crystal; space group; system; method; computed width of the largest electronic gap close to EF [eV]; computed E_gap (HOMO-LUMO) [eV]; lab value
zinc-blende InP; -; substitutional Re impurity at the In site (Re_In), 1 in 16; HSE06; 1.103; 1.103; undoped InP (F-43m): band gap = 1.35 eV (300 K)
monoclinic hafnium tin oxide HfSn3O8; Cm; neutral missing O atom (V_O) (site 6 of 8), 36-atom cell; r²SCAN+rVV10; 1.931; 1.931; -